First-principles data

Task: estimate the r2SCAN+rVV10 result for the band of the umbrella of CH3 bonded to N (6 modes per cell) at the reacting site after the step Ge-O-H* + Hf(NMe2)4 → Ge-O-Hf(NMe2)3* + HNMe2 (earlier: GeCl4 binds at O-H and loses Cl as HCl, then H2O replaces the grafted group's Cl with OH, releasing HCl (three times)) on α-cristobalite SiO2(101) with a single-silanol density of 4.9 nm⁻² (1.6 nm² surface cell) (remark: such values missed their lab check in r2SCAN+rVV10; the product may have lower forms).
Answer: ω_harm (intensity-weighted mean) 1448 cm-1 and harmonic wavenumber ν̃ of the deuterated analogue (D instead of H) 1099 cm-1